Computed values

compound, space group, functional, formation energy [eV per atom]
tetragonal palladium aluminum iodide Pd5AlI2, I4/mmm, r2SCAN+rVV10, -0.43